Computed values

- Al2Co3Ta in P4/mmm, No. 123: HSE12s electronic DOS in a window of about ±0.4 eV centered on the Fermi energy 0.341 states/eV per atom
- SrCuNiP2 in I-4m2, Ag substituting for Ni, 1 in 5: hybrid DFT (HSE06) electronic DOS in a window of about ±0.4 eV centered on the Fermi energy 0.199 states/eV per atom
- B2 RuV in Pm-3m, No. 221, Au on the vanadium site (Au_{V}), 1 of 16 replaced: DFT (PBEsol) electronic DOS in a window of about ±0.4 eV centered on the Fermi energy 1.260 states/eV per atom
- Co4CuNi in R3, No. 146, neutral Ni on the Co site (Ni_{Co}) (next to 8 Co, 2 Cu and 2 Ni), periodic cell with 24 atoms: DFT (r2SCAN) electronic DOS in a window of about ±0.4 eV centered on the Fermi energy 0.828 states/eV per atom, spin polarization near EF -69.67 %, M_tot per cell 31.37 Bohr magnetons, largest single-site spin moment (m_max) 1.960 Bohr magnetons
- SrPtAu11 in P-1, neutral Au vacancy (site 7 of 7), 26-atom cell: DFT (r2SCAN) electronic DOS in a window of about ±0.4 eV centered on the Fermi energy 0.268 states/eV per atom
- BaCo2Ga9 in P6/mmm, No. 191, neutral Ga on the Co site (Ga_{Co}), periodic cell with 24 atoms: DFT (r2SCAN) electronic DOS in a window of about ±0.4 eV centered on the Fermi energy 0.327 states/eV per atom
- Nb6MoCr in I4/mmm, Mn substituting for Cr, 1 in 4: DFT (PBEsol) electronic DOS in a window of about ±0.4 eV centered on the Fermi energy 1.070 states/eV per atom
- AgCa2Cu3Sn4 in P-4m2, No. 115, neutral vacant Ca site (Va_{Ca}), periodic cell with 30 atoms: DFT (PBEsol) electronic DOS in a window of about ±0.4 eV centered on the Fermi energy 0.436 states/eV per atom
- Ag3In in Pmmn, No. 59: DFT (r2SCAN) electronic DOS in a window of about ±0.4 eV centered on the Fermi energy 0.284 states/eV per atom
- TiSn2PtS8 in P2/m: rVV10 electronic DOS in a window of about ±0.4 eV centered on the Fermi energy 0.231 states/eV per atom
- gamma-CuTi, Sn on the Cu site (Sn_{Cu}), 1 of 16 replaced: DFT (r2SCAN) electronic DOS in a window of about ±0.4 eV centered on the Fermi energy 0.513 states/eV per atom
- Ca2FeO6W in R3, No. 146, Mo on the W site (Mo_{W}), 1 of 4 replaced: DFT (PBEsol) electronic DOS in a window of about ±0.4 eV centered on the Fermi energy 0.264 states/eV per atom, spin polarization near EF -97.31 %, M_tot per cell 16 Bohr magnetons, largest single-site spin moment (m_max) 3.567 Bohr magnetons
- HfZrSn in Pnma: optB88-vdW electronic DOS in a window of about ±0.4 eV centered on the Fermi energy 0.811 states/eV per atom
- PPdSc in P31m, No. 157: DFT (PBEsol) electronic DOS in a window of about ±0.4 eV centered on the Fermi energy 0.279 states/eV per atom
- Rh2RuSc4Sn in R-3m, No. 166: r²SCAN+SOC electronic DOS in a window of about ±0.4 eV centered on the Fermi energy 0.459 states/eV per atom
- lanthanum polonide (LaPo) in Fm-3m, No. 225: DFT (PBEsol) electronic DOS in a window of about ±0.4 eV centered on the Fermi energy 0.740 states/eV per atom